* TaTi₃C₂ (space group R3̄m), neutral Ti-site vacancy (VTi), simulation box of 24 atoms: DFT (PBEsol) D(E) averaged from about 0.4 eV below to about 0.4 eV above EF 0.596 states/eV per atom